Simulation summary

Q: What does DFT-HSE06 give for an O vacancy holding one H (charge 0; as H on metal; the missing O was bonded to 1 In, 1 Ga and 2 Zn; nearest metals Ga at 1.6 Å, In at 2.0 Å, Zn at 2.6 Å, Zn at 2.7 Å and Zn at 2.7 Å) in amorphous 5:1:6 indium-gallium-zinc oxide (remark: not checked against measurements; a learned potential made the glass; it may ionize in a larger cell)?
A: The relative energy E_rel (zero at the mean of the two neighboring charge states, positive for a never-stable form) is 1.23 eV.

Q: What does rev-vdW-DF2 give for N2H4(ads) on Ru(10-15) with an initial EtCp coverage of 1.8 per nm² (slab cell with a surface area of 1.69 nm²) (remark: this method missed its lab check on clean surfaces; the clean surface's cell may differ in width)?
A: The weakening of adsorption relative to the clean surface (positive if weaker) is 0.58 eV.